Simulation summary

When Ni segregated at the Σ5 (310)[001] symmetric tilt grain boundary in fcc Al (solute coverage of one atom per 1.01 nm²) is calculated with r2SCAN (remark: not checked against measurements; may depend on the cell's size), the solute energy at the most stable free-surface site on either side of the fracture, relative to substitutional solution in bulk Al (negative = segregates) is -0.16 eV.